First-principles data

Compound & Space group & Method & Remark & E$_{form}$ [eV atom⁻¹] \\
\hline
S$_3$W & Pmma & HSE06 & doubtful: it relaxed to a cell whose proportions differ from the given one's by over 8% & -0.06 \\
Na2BaSiSe4 & I-42m & mBEEF & - & -1.34 \\
Co$_3$Ge$_4$Ir & Pm & r2SCAN & - & -0.12 \\
N$_6$Ti$_4$VZr & R3 & HSE06 & - & -1.60 \\
CoGaMn$_2$ & F$\bar{4}$3m & RPA@PBEsol & doubtful: it includes the strain energy of another functional's geometry & -0.22 \\
AlBaIn$_3$ & I4mm & r²SCAN+rVV10 & - & -0.46 \\
AgAuSn & R$\bar{3}$m & PBEsol & - & -0.07 \\
AlCaPdSi$_2$ & I$\bar{4}$m2 & PBEsol & - & -0.67 \\
CuF$_6$LiSr & P312 & SevenNet-0 (machine-learned potential) & - & -2.57 \\
CsSrSb2As2 & Pm & r2SCAN & - & -0.63 \\
Br$_6$CdCsSc & P312 & HSE06 & - & -1.71 \\
Cd$_5$S$_2$Te$_4$Zn & P3m1 & HSE06 & - & -0.63 \\